Computed values

r2SCAN+rVV10 predicts that the ligand transfer F* + HCl → Cl* + HF, which hands Cl to a top Si atom (originally bonded to 3 O and 1 F) on amorphous SiO2 with 4.1×10¹⁴ F atoms/cm² (cell area 1.45 nm²) (remark: one patch of a glass that a learned potential made) has a Cl-Si separation at the saddle point (bond formed in the reaction) of 2.36 Å, a H-F separation at the saddle point (bond formed in the reaction) of 1.19 Å, an interatomic H-Cl distance in the activated complex (bond cleaved by the reaction) of 1.51 Å, an interatomic F-Si distance in the activated complex (bond cleaved by the reaction) of 1.82 Å and a ν_imag of the transition state (lower bound) of 528 cm^-1.